Computed values

With RPBE, we obtain for diffusion of the interstitial C along the coincidence interface of C54 TiSi2(001) with Si-terminated 3C-SiC(111) (3 surface cells matched to 7, twisted by 10.7°, SiC under 1.6% and 1% strain, shortest axis taken as a and longest as c) (remark: the same calculation in r2SCAN missed its lab check; an idealized interface) a segregation energy from the same defect in bulk TiSi2 (negative if bound) of -1.79 eV.

With RPBE, we obtain for diffusion of the pair of substitutional As and a vacancy on Si sites along the (131) twin boundary in C54 TiSi2 (axis convention a < b < c (shortest to longest)) (remark: not checked against measurements) a segregation energy from the same defect in bulk TiSi2 (negative if bound) of -1.18 eV.

With DFT (PBEsol), we obtain for diffusion of the interstitial N along the coherent interface of C54 TiSi2(001) with O-terminated α-quartz SiO2(0001) (1 surface cells matched to 1, twisted by 0.1°, SiO2 under -2.9% and -3.4% strain, shortest axis taken as a and longest as c) (remark: the same calculation in r2SCAN missed its lab check; an idealized interface) a segregation energy from the same defect in bulk TiSi2 (negative if bound) of -2.12 eV.